Calculated properties

transition-state theory on ωB97M-V//r2SCAN+rVV10 gives the reaction SiHCl3(g) + H* → SiHCl2* + HCl(g) (exchange with a surface group; the two bonds swap partners) at a surface Si atom at a step's edge on hydrogen-terminated Si(001)-2×1 surface with SB steps in the non-rebonded configuration (4.73 nm² cell) (remark: not checked against measurements) a log10 of the rate constant of crossing the barrier in s⁻¹ (from the adsorbed state, 800 °C) of 0.5 and a log10 of the rate constant of crossing the barrier in s⁻¹ (from the adsorbed state, 1000 °C) of 2.4. transition-state theory on rev-vdW-DF2//r2SCAN+rVV10 predicts that the reaction O-H* + O-HfI3* → (O)2HfI2* + HI (later ligand exchange; following O-H* + HfI4 → O-HfI3* + HI; the grafted Hf is bonded to one O and one OH of the surface) on amorphous SiO2 with 4.1 OH per nm² (1.45 nm² cell) (remark: r2SCAN+rVV10 missed its lab check on barriers; one patch of a glass that a learned potential made; the products lie above the transition state) has a log10 of the rate constant of crossing the barrier in s⁻¹ (100 °C) of 8.2, a log10 of the rate constant of crossing the barrier in s⁻¹ (200 °C) of 9.3, a log10 of the rate constant of crossing the barrier in s⁻¹ (300 °C) of 10.0 and a log10 of the rate constant of crossing the barrier in s⁻¹ (400 °C) of 10.5. transition-state theory on ωB97M-V//r2SCAN+rVV10 gives the reaction PH3(g) → PH2* + H* (dissociative adsorption; PH2 goes to the Si atom and H to the Ge atom) at the two atoms of one dimer (bare Si and bare Ge) on otherwise H-covered Si(001) with a (2×1) reconstruction (2.36 nm² cell) (remark: r2SCAN+rVV10 missed its lab check on barriers) a log10 of the rate constant of crossing the barrier in s⁻¹ (from the adsorbed state, 800 °C) of 8.2 and a log10 of the rate constant of crossing the barrier in s⁻¹ (from the adsorbed state, 1000 °C) of 8.8.